{"compound": "CaRu2As2", "space_group": "I4/mmm", "system": "Sb substituting for As, 1 in 10", "method": "GGA-PBEsol", "DOS near EF (about ±0.4 eV) [states/eV per atom]": 0.357}
{"compound": "wolframite-type MgMoO4", "system": "magnesium-site ruthenium, 1 of 4 replaced", "method": "HSE", "substitution energy [eV]": 4.98}
{"compound": "(100) YNiP2 surface", "space_group": "I-4m2", "system": "9.4 Å thin film", "method": "OFR2", "DOS near EF (about ±0.2 eV) [states/eV per atom]": 0.477}
{"compound": "YHf2Rh3", "space_group": "P4/mmm", "system": "neutral rhodium-on-hafnium antisite, 24-atom supercell, elemental reference states", "method": "r2SCAN+SOC", "remark": "doubtful: it includes the strain energy of another functional's geometry", "defect formation enthalpy ΔHf [eV]": 1.80}
{"compound": "Mg5NbO6", "space_group": "C2/m", "method": "SevenNet-0 (machine-learned potential)", "formation energy from the elements [eV/atom]": -2.36}
{"compound": "ScS", "space_group": "P6_3/mmc", "system": "scandium-site tungsten, 1 of 18 replaced", "method": "GGA-PBEsol", "substitution energy [eV]": 3.78}
{"compound": "(001) Zr4CuSe4S4 surface", "space_group": "F-43m", "system": "10.4 Å thin film", "method": "HSE", "computed band gap Eg [eV]": 0.00}
{"compound": "Rb3TaS2Se2", "space_group": "Fmm2", "system": "neutral Se vacancy, 32-atom cell", "method": "HSE", "computed largest eigenvalue gap in the neighborhood of the Fermi level [eV]": 2.126, "computed energy separation between the highest filled and lowest empty states [eV]": 1.315}
{"compound": "Ti6Ga2C", "space_group": "Fm-3m", "method": "GGA-PBEsol", "bulk modulus [GPa]": 139}
{"compound": "(11-20) MgSnF6 surface", "space_group": "R-3", "system": "8.0 Å thin film", "method": "r²SCAN", "γ_surf [J/m2]": 0.84}
{"compound": "TaSnPtS6", "space_group": "Cm", "method": "r2SCAN+rVV10", "average spacing between adjacent layers [Å]": 5.697}
{"compound": "YSc2Rh3", "space_group": "P4/mmm", "system": "neutral Rh vacancy (13-fold site), 24-atom cell, from the pure elements", "method": "SevenNet-l3i5 (machine-learned potential)", "defect formation enthalpy ΔHf [eV]": 1.92}